DFT results

- 3C-SiC in F-43m, Cu on Si's site, neutral, 3 unpaired electrons: r2SCAN on-site force constant of Cu (in any direction) 10.5 eV/Å²